Computed values

## Rh (space group Fm-3m), randomly placed W atoms on Rh sites, 12.0 per 100 lattice sites
r2SCAN on PBEsol geometries results
approximate Rh share of the projected DOS at the Fermi level: 93 %
approximate W share of the projected DOS at the Fermi level: 7 %

## AlNi (space group Pm-3m, No. 221), randomly distributed Ag_Al substitutional defects, 11.8 per 100 lattice sites, or 24% of the Al sites
r2SCAN on PBEsol geometries results
approximate Ni share of the projected DOS at the Fermi level: 89 %
approximate Al share of the projected DOS at the Fermi level: 5 %
approximate Ag share of the projected DOS at the Fermi level: 6 %

## Ru (space group P6_3/mmc, No. 194), randomly distributed Ar_Ru substitutional defects, 6.2 per 100 lattice sites
r2SCAN on PBEsol geometries results
approximate Ru share of the projected DOS at the Fermi level: 98 %
approximate Ar share of the projected DOS at the Fermi level: 2 %

## CoSi2 (space group Fm-3m, No. 225), randomly distributed C interstitials, 2.9 per 100 lattice sites, begun near sites of Co, with those atoms pushed between the sites instead
r2SCAN on PBEsol geometries results
approximate Co share of the projected DOS at the Fermi level: 77 %
approximate Si share of the projected DOS at the Fermi level: 21 %
approximate C share of the projected DOS at the Fermi level: 2 %

## ZrN (space group Fm-3m, No. 225), randomly distributed Ti_Zr substitutional defects, 2.9 per 100 lattice sites, or 6% of the Zr sites
r2SCAN on PBEsol geometries results
approximate Zr share of the projected DOS at the Fermi level: 72 %
approximate N share of the projected DOS at the Fermi level: 16 %
approximate Ti share of the projected DOS at the Fermi level: 11 %

## Al3Sc (space group Pm-3m), randomly placed interstitial B atoms, 12.0 per 100 lattice sites
r2SCAN on PBEsol geometries results
approximate Sc share of the projected DOS at the Fermi level: 56 %
approximate Al share of the projected DOS at the Fermi level: 32 %
approximate B share of the projected DOS at the Fermi level: 12 %

## Al2Cu (space group I4/mcm, No. 140), randomly distributed Ge_Al substitutional defects, 6.2 per 100 lattice sites, or 9% of the Al sites
r2SCAN on PBEsol geometries results
approximate Cu share of the projected DOS at the Fermi level: 52 %
approximate Al share of the projected DOS at the Fermi level: 39 %
approximate Ge share of the projected DOS at the Fermi level: 8 %

## Ir (space group Fm-3m, No. 225), randomly distributed S_Ir substitutional defects, 12.0 per 100 lattice sites
r2SCAN on PBEsol geometries results
remark: many defects may have changed form on relaxing; not fully relaxed
approximate Ir share of the projected DOS at the Fermi level: 98 %
approximate S share of the projected DOS at the Fermi level: 2 %

## Ru45Mo30N25 as a non-crystalline solid, melt-quenched
r2SCAN on PBEsol geometries results
remark: a learned potential made the glass
approximate Ru contribution to the projected density of states at the Fermi level: 63 %
approximate Mo contribution to the projected density of states at the Fermi level: 33 %
approximate N contribution to the projected density of states at the Fermi level: 4 %

## NiSi (space group Pnma, No. 62), randomly distributed Mg_Si substitutional defects, 3.1 per 100 lattice sites, or 6% of the Si sites
r2SCAN on PBEsol geometries results
approximate Ni share of the projected DOS at the Fermi level: 82 %
approximate Si share of the projected DOS at the Fermi level: 18 %
approximate Mg share of the projected DOS at the Fermi level: 0.0 %

## AlCu (space group C2/m, No. 12), randomly distributed N_Cu substitutional defects, 6.0 per 100 lattice sites, or 12% of the Cu sites
r2SCAN on PBEsol geometries results
remark: the lattice partly rebuilt itself on relaxing
approximate Al share of the projected DOS at the Fermi level: 26 %
approximate Cu share of the projected DOS at the Fermi level: 68 %
approximate N share of the projected DOS at the Fermi level: 7 %